First-principles data

Formula  Functional  Remark  Largest atomic moment [μB]  Magnetisation [T]  Lead of parallel spins over the best other order [meV per magnetic atom]
alpha-Li3CrF6  r²SCAN+U  the magnetic order is undecided  2.40  0.00  0.0